First-principles data

Crystal; Space group; Theory; Result
Sc4CoNi2Au; R-3m; DFT (r2SCAN); "N_3d(E_F) of Sc in states/(eV·Sc atom) 0.44; N_3d(E_F) of Co in states/(eV·Co atom) 0.24; N_3d(E_F) of Ni in states/(eV·Ni atom) 0.41; N_5d(E_F) of Au in states/(eV·Au atom) 0.12"
Zr3AuN; Cmcm; DFT (r2SCAN); electronic DOS at the Fermi energy 0.63 per eV per atom